Q: What does r2SCAN+rVV10 on rescaled r2SCAN geometries give for P bound to the Al vacancy in rhodium aluminide (RhAl) (No. 221) (P adjacent to 8 Rh and 6 Al) (remark: not checked against measurements; the small cell strains the interstitial, raising its energy)?
A: The ZPE-uncorrected E_bind(P_i–vacancy) with attraction taken as positive is 5.36 eV and the zero-point-corrected vacancy binding energy E_bind of interstitial P (ZPE from r2SCAN, positive when binding is favorable) is 5.40 eV.